Compound, Space group, Case, Functional, Remark, Electron affinity [eV]
β-GaS, P63/mmc, "sheet, 4 layers", PBE+rVV10L, -, 4.03
BaBrI, -, "neutral I vacancy (VI) in a sheet, 36-atom cell", PBE+D3(BJ), doubtful, 3.08
In2NP (110) surface, "Pmc21, #26", 16.6 Å film, WC, -, 4.63
CaMgH4 (calcium magnesium hydride), "P21/m, #11", "(100) facet, 11.5 Å film", LDA, -, 3.11